First-principles data

bare GaAs(110), C atom (bonded to 3 H and C) of intact adsorbed acetic acid, coverage 0.74 per nm²; r²SCAN ΔSCF on r²SCAN+rVV10 geometries (remark: not checked against measurements); core-level C 1s binding-energy shift (relative to C bonded to 3 H and C in gaseous AcOH) -0.71 eV; initial-state part of the C 1s shift (relative to C bonded to 3 H and C in gaseous AcOH) 1.01 eV; final-state (screening) part of the C 1s shift (relative to C bonded to 3 H and C in gaseous AcOH) -1.72 eV
bare non-crystalline InGaZnO4, C atom (in C2H5S; bonded to 3 H and C) of reacted EtSH (split into C2H5S (on Zn) and H (on O)), 0.86 nm⁻² coverage; r²SCAN ΔSCF on r²SCAN+rVV10 geometries (remark: not checked against measurements; one small patch, and a learned potential made the glass; other products may be lower); core-level C 1s binding-energy shift (relative to C bonded to 3 H and C in gaseous EtSH) -0.15 eV; initial-state part of the C 1s shift (relative to C bonded to 3 H and C in gaseous EtSH) 1.14 eV; final-state (screening) part of the C 1s shift (relative to C bonded to 3 H and C in gaseous EtSH) -1.29 eV
HfO2 (amorphous, 6.7 surface OH per nm²), C atom (in CHO2; bonded to H and 2 O) of reacted HCOOH (split into CHO2 (on Hf) and H (on O)), 0.84 nm⁻² coverage; r²SCAN ΔSCF on r²SCAN+rVV10 geometries (remark: not checked against measurements; one small patch, and a learned potential made the glass; other products may be lower; less sure, as electrons probably drifted into a level that the hole pulls down); core-level C 1s binding-energy shift (relative to C bonded to H and 2 O in gaseous HCOOH) -2.79 eV; final-state (screening) part of the C 1s shift (relative to C bonded to H and 2 O in gaseous HCOOH) -2.12 eV
clean (001) face of TiSi2 in the C54 structure, C atom (in C6H7; bonded to H and 2 C, and to Ti of the surface; one of 4 alike) of reacted Pt(MeCp)Me3 (split into C3H9Pt (on Si and Ti) and C6H7 (on Ti)), 0.64 nm⁻² coverage; RPBE ΔSCF on r²SCAN+rVV10 geometries (remark: not checked against measurements; the thin slab distorts; the surface is metastable, as it has a lower form; other products may be lower); core-level C 1s binding-energy shift (relative to C bonded to H, 2 C and Pt in gaseous Pt(MeCp)Me3, 1.41, 1.43 and 2.33 Å from its heavy neighbours, after adding the adsorbate-free surface's work function) -2.14 eV
clean Ru(0001), C atom (bonded to O and Ru, and to 3 Ru of the surface; one of 2 alike) of intact adsorbed RuCpEt(CO)2, 0.99 nm⁻² coverage; PBEsol ΔSCF on r²SCAN+rVV10 geometries (remark: not checked against measurements; at best metastable, as a reacted form is lower); core-level C 1s binding-energy shift (relative to C bonded to O and Ru in gaseous RuCpEt(CO)2, after adding the adsorbate-free surface's work function) -1.98 eV
Al2O3 (amorphous, 7.2 surface OH per nm²), C atom (in C3H7Cl2Si; bonded to 2 H and 2 C) of reacted Si(nPr)Cl3 (split into C3H7Cl2Si (on O) and Cl (with no bond to the surface)), 0.90 nm⁻² coverage; HSE06 ΔSCF on r²SCAN+rVV10 geometries (remark: not checked against measurements; one small patch, and a learned potential made the glass; the surface is metastable, as it has a lower form; other products may be lower); core-level C 1s binding-energy shift (relative to C bonded to 2 H and 2 C in gaseous Si(nPr)Cl3) -0.95 eV
amorphous SiO2 with 4.1 Si-CH3 per nm², C atom (in a molecule with no bond to the surface; bonded to 2 C and S) of intact adsorbed PhSH, coverage 0.69 per nm²; HSE06 ΔSCF on r²SCAN+rVV10 geometries (remark: not checked against measurements; one small patch, and a learned potential made the glass); core-level C 1s binding-energy shift (relative to C bonded to 2 C and S in gaseous PhSH) -1.06 eV
p(2×2)-O/Ir(111) (0.25 ML, fcc hollow), C atom (bonded to 3 H and In; one of 3 alike) of intact adsorbed InMe3, 0.98 nm⁻² coverage; RPBE ΔSCF on r²SCAN+rVV10 geometries (remark: not checked against measurements; at best metastable, as a reacted form is lower); core-level C 1s binding-energy shift (relative to C bonded to 3 H and In in gaseous InMe3, after adding the adsorbate-free surface's work function) -1.83 eV
Si(100)-(2×1), with one Cl on each dimer atom, C atom (bonded to 3 H and N; one of 2 alike) of intact adsorbed 1,3-dimethylimidazol-2-ylidene, coverage 0.85 per nm²; r²SCAN ΔSCF on r²SCAN+rVV10 geometries (remark: not checked against measurements; a bond of the surface opens); core-level C 1s binding-energy shift (relative to C bonded to 3 H and N in gaseous IMe) -0.38 eV; initial-state part of the C 1s shift (relative to C bonded to 3 H and N in gaseous IMe) 1.67 eV; final-state (screening) part of the C 1s shift (relative to C bonded to 3 H and N in gaseous IMe) -2.05 eV
4H-SiC, W_i, 4H polytype, charge +2, atom: C with 3 Si at 1.85 to 1.93 Å and 1 W at 2.09 Å, 2.1 Å from the defect; HSE06 ΔSCF on r²SCAN geometries (remark: such values missed their lab check); core-level C 1s binding-energy shift (relative to the same site in the perfect crystal) 1.01 eV; core-level C 1s binding-energy shift (relative to the mean over C's sites in the perfect crystal) 0.98 eV
β-Si3N4(0001) (6.0 NH2/nm², 6.0 NH/nm²), C atom (in CH2O; bonded to 2 H and O, and to N of the surface) of reacted HCHO (turned into CH4NO (with NH2 from the slab, on Si)), 0.67 nm⁻² coverage; r²SCAN ΔSCF on r²SCAN+rVV10 geometries (remark: not checked against measurements; other products may be lower); core-level C 1s binding-energy shift (relative to C bonded to 2 H and O in gaseous HCHO) -3.24 eV; initial-state part of the C 1s shift (relative to C bonded to 2 H and O in gaseous HCHO) -1.22 eV; final-state (screening) part of the C 1s shift (relative to C bonded to 2 H and O in gaseous HCHO) -2.02 eV
Mo(110) surface with a 1/2 ML (2×1) oxygen overlayer in threefold sites, C atom (bonded to 3 H and O) of intact adsorbed SiMe3(OMe), 0.89 nm⁻² coverage; RPBE ΔSCF on r²SCAN+rVV10 geometries (remark: not checked against measurements; at best metastable, as a reacted form is lower); core-level C 1s binding-energy shift (relative to C bonded to 3 H and O in gaseous SiMe3(OMe), after adding the adsorbate-free surface's work function) -1.00 eV
bare W(110), C atom (bonded to H, N and C, and to W of the surface; one of 2 alike) of intact adsorbed pyrrole, coverage 0.88 per nm²; RPBE ΔSCF on r²SCAN+rVV10 geometries (remark: not checked against measurements); core-level C 1s binding-energy shift (relative to C bonded to H, N and C in gaseous pyrrole, after adding the adsorbate-free surface's work function) -1.17 eV
clean Co(0001), C atom (in C7H10Pt; bonded to 3 H and C) of reacted Pt(MeCp)Me3 (split into C7H10Pt (on Co) and 2 × CH3 (on Co)), 1.19 nm⁻² coverage; r²SCAN ΔSCF on r²SCAN+rVV10 geometries (remark: not checked against measurements; other products may be lower; the hole is probably overscreened in this small cell; a charge-transfer final state, so the main line may lie higher); core-level C 1s binding-energy shift (relative to C bonded to 3 H and C in gaseous Pt(MeCp)Me3, after adding the adsorbate-free surface's work function) -0.62 eV; final-state (screening) part of the C 1s shift (relative to C bonded to 3 H and C in gaseous Pt(MeCp)Me3, after adding the adsorbate-free surface's work function) -1.66 eV
TiN(111) covered by 2/3 ML O + 1/3 ML OH, both on the N sites that continue the bulk lattice, C atom (bonded to H and 2 C) of intact adsorbed hexafluoroacetylacetone (enol), 1.08 nm⁻² coverage; PBEsol ΔSCF on r²SCAN+rVV10 geometries (remark: not checked against measurements; an idealized termination; a bond of the surface opens); core-level C 1s binding-energy shift (relative to C bonded to H and 2 C in gaseous Hhfac, after adding the adsorbate-free surface's work function) -3.49 eV
clean Pt(111), C atom (in C10H9Ru; bonded to 2 C and Ru, and to Pt of the surface) of the adsorbed product of the step RuCp2 → C10H9Ru* + H* (RuCp2 dissociates at a C-H bond of a ring), 0.94 nm⁻² coverage; RPBE ΔSCF on r²SCAN+rVV10 geometries (remark: not checked against measurements; the program warned about the relaxation's electronic state; the product may have lower forms); core-level C 1s binding-energy shift (relative to C bonded to H, 2 C and Ru in gaseous RuCp2, after adding the adsorbate-free surface's work function) -0.19 eV
pristine RuAl(110), C atom (in CH3; bonded to 3 H, and to 2 Ru of the surface) of reacted SiMe3(NHSiMe3) (split into C5H16NSi2 (on Ru) and CH3 (on Ru)), 1.00 nm⁻² coverage; r²SCAN ΔSCF on r²SCAN+rVV10 geometries (remark: not checked against measurements; other products may be lower); core-level C 1s binding-energy shift (relative to C bonded to 3 H and Si in gaseous SiMe3(NHSiMe3), after adding the adsorbate-free surface's work function) -1.04 eV; initial-state part of the C 1s shift (relative to C bonded to 3 H and Si in gaseous SiMe3(NHSiMe3), after adding the adsorbate-free surface's work function) 2.13 eV; final-state (screening) part of the C 1s shift (relative to C bonded to 3 H and Si in gaseous SiMe3(NHSiMe3), after adding the adsorbate-free surface's work function) -3.17 eV
C [Fd-3m], Mg on C's site, charge -2, atom: C with 3 C at 1.48 Å and 1 Mg at 1.83 Å, 1.8 Å from the defect; r²SCAN ΔSCF (remark: such values missed their lab check); core-level C 1s binding-energy shift (relative to the perfect crystal) -4.72 eV; initial-state part of the C 1s shift (relative to the perfect crystal) -4.83 eV; final-state (screening) part of the C 1s shift (relative to the perfect crystal) 0.11 eV
monoclinic ZrO2, (Ge_Zr + C_O) complex, charge -2, on the O site with 4 Zr at 2.15 to 2.27 Å, atom: C with 1 Ge at 1.90 Å and 3 Zr at 2.24 to 2.31 Å, part of the defect; r²SCAN ΔSCF (remark: such values missed their lab check; less sure, as charge may have moved towards the hole); core-level C 1s binding-energy shift (relative to interstitial C at charge +4) -11.06 eV; final-state (screening) part of the C 1s shift (relative to interstitial C at charge +4) -1.66 eV
pristine MgO(100), C atom (bonded to H, N and 2 C; one of 2 alike) of intact adsorbed SiH3(NiPr2), 0.71 nm⁻² coverage; r²SCAN ΔSCF on r²SCAN+rVV10 geometries (remark: not checked against measurements); core-level C 1s binding-energy shift (relative to C bonded to H, N and 2 C in gaseous SiH3(NiPr2)) -1.59 eV; initial-state part of the C 1s shift (relative to C bonded to H, N and 2 C in gaseous SiH3(NiPr2)) -0.65 eV; final-state (screening) part of the C 1s shift (relative to C bonded to H, N and 2 C in gaseous SiH3(NiPr2)) -0.94 eV
Si0.5Ge0.5(100)(2×1) surface with one hydrogen atom bonded to each end of every dimer, C atom (in C4H9O; bonded to 3 H and C) of reacted butanal (turned into C4H9O (with H from the slab, on Si)), 0.82 nm⁻² coverage; PBEsol ΔSCF on r²SCAN+rVV10 geometries (remark: not checked against measurements; one random arrangement of the alloy; other products may be lower); core-level C 1s binding-energy shift (relative to C bonded to 3 H and C in gaseous butanal) -1.41 eV
SiO2/4H-SiC stack with (0001) and (000-1) interfaces (model 4), C atom (bonded to 2 H at 1.08 to 1.09 Å and 2 C at 1.60 Å; bonded to the added H; 0.6 Å into the 4H-SiC from the interface at the Si face (0001) of 4H-SiC) at a regular C-C bond with added H (charge -1; 0.5 Å into the 4H-SiC from the interface at the Si face (0001) of 4H-SiC) in a stack; r²SCAN ΔSCF on HSE06 geometries (remark: atoms' shifts narrowly missed their lab check; one small model of the interface; the named bond stays whole, and another breaks); core-level C 1s binding-energy shift (relative to the mean line inside the 4H-SiC without the defect) 0.99 eV